First-principles data

## RuNi (R-3m, No. 166), +1% biaxial strain parallel to (0001)
LAK results
N(E) within ~0.2 eV of E_F: 1.187 states/eV per atom
average Fermi velocity: 4.116 10⁵ m/s
E_strain: 4.187 meV/atom
average in-plane stress (tensile positive): 5.002 GPa